{"formula": "CsTl2TaSe4", "sg": "I-42m", "xc": "AM05", "calculated band gap [eV]": 2.27}
{"formula": "monoclinic Ag4Cd2SnGeS8", "sg": "Pm", "case": "under 4.5 GPa pressure", "xc": "r2SCAN0", "calculated band gap [eV]": 2.65}
{"formula": "KLa2MnO5", "sg": "Immm", "case": "spins up-up-down", "xc": "HSE06", "remark": "doubtful: the run may have ended in a false, metastable or unconverged electronic or spin state", "calculated band gap [eV]": 0.00}
{"formula": "rock salt InAs", "sg": "Fm-3m", "case": "under 1 GPa pressure", "xc": "MS1", "calculated band gap [eV]": 0.00, "experiment": "InAs (F-43m) at ambient pressure: band gap 0.35 eV (298 K)"}